Task: estimate the binary-encounter-Bethe (BEB) theory on G0W0 levels//ωB97X-D3(BJ) result for gaseous CHF3 (name: trifluoromethane) (remark: this method missed its lab check).
Answer: total electron ionization (EI) cross-section maximum 5.38 Å²

Task: estimate the binary-encounter-Bethe (BEB) theory on Hartree-Fock orbitals with an ωB97M-V threshold result for gaseous B(OH) (name: hydroxoboron) (remark: this method missed its lab check).
Answer: total electron ionization (EI) cross-section maximum 3.63 Å²

Q: What does binary-encounter-Bethe (BEB) theory on Hartree-Fock orbitals with an ωB97M-V threshold give for gaseous SiMe3(NC4H8) (name: trimethyl(pyrrolidino)silane) (remark: this method missed its lab check)?
A: The total electron ionization (EI) cross-section maximum is 23.9 Å².

Task: estimate the binary-encounter-Bethe (BEB) theory on G0W0 levels//ωB97X-D3(BJ) result for gaseous Mg(NHMe)(NEtMe) (name: (ethylmethylamido)(methylamido)magnesium) (remark: this method missed its lab check).
Answer: total electron ionization (EI) cross-section maximum 20.8 Å²

Task: estimate the binary-encounter-Bethe (BEB) theory on G0W0 levels//ωB97X-D3(BJ) result for gaseous AlH2(NHtBu) (name: (tert-butylamido)dihydridoaluminium) (remark: this method missed its lab check).
Answer: total electron ionization (EI) cross-section maximum 18.1 Å²

Q: What does binary-encounter-Bethe (BEB) theory on G0W0 levels//ωB97X-D3(BJ) give for gaseous Ir(PMe3) (name: (trimethylphosphine)iridium) (remark: not checked against measurements)?
A: The total electron ionization (EI) cross-section maximum is 24.0 Å² and the incident electron energy at maximum ionization cross section is 64 eV.

Q: What does binary-encounter-Bethe (BEB) theory on G0W0 levels//ωB97X-D3(BJ) give for gaseous GaMe2(Me-amd) (name: (N,N'-dimethylacetamidinato)dimethylgallium) (remark: this method missed its lab check)?
A: The total electron ionization (EI) cross-section maximum is 25.5 Å².

Task: estimate the binary-encounter-Bethe (BEB) theory on Hartree-Fock orbitals with an ωB97M-V threshold result for gaseous GaMe2(CH2SiMe3) (name: dimethyl(trimethylsilylmethyl)gallium) (remark: this method missed its lab check).
Answer: total electron ionization (EI) cross-section maximum 23.5 Å²